Computed values

At the r²SCAN level, an interstitial He atom (Heᵢ) in triclinic Nb₂Ta₇NaC₉ (#1) shows a He binding energy (one added atom) of -3.27 eV, a V(host + one He atom) − V(host) of 5.8 Å³ and a ΔM_tot of the cell on adding one He atom of 0.00 μ_B.

At the r²SCAN level, an interstitial He atom (Heᵢ) in tetragonal OsLu₂ (#139) shows a He binding energy (one added atom) of -1.40 eV, a V(host + one He atom) − V(host) of 6.6 Å³ and a ΔM_tot of the cell on adding one He atom of 0.00 μ_B.